First-principles data

Within DD-PBE0 on HSE06 geometries, Nb on the Hf site neighboring Sr on the Hf site (Nb_Hf–Sr_Hf) in monoclinic hafnium oxide (charge -2, spin 1/2, about C1 symmetry, nucleus: Nb with 7 O at 1.93 to 2.32 Å, part of the defect and with the most spin) (remark: transition-metal guests' couplings missed their lab check; much of the isotropic part may be the PAW potential's error; the PAW potential put a test molecule's isotropic part far off; the orbital term is left out, and may be large) is found to have an isotropic ⁹³Nb hyperfine coupling a of -253 MHz.
Within DD-PBE0 on HSE06 geometries, Nb on the Zr site neighboring Si on the Zr site (Nb_Zr–Si_Zr) in monoclinic zirconia [P2_1/c] (charge -1, spin 1, about C1 symmetry, nucleus: Nb with 7 O at 2.15 to 2.30 Å, part of the defect and with the most spin) (remark: transition-metal guests' couplings missed their lab check; much of the isotropic part may be the PAW potential's error; the PAW potential put a test molecule's isotropic part far off; the orbital term is left out, and may be large) is found to have an isotropic ⁹³Nb hyperfine coupling a of -253 MHz.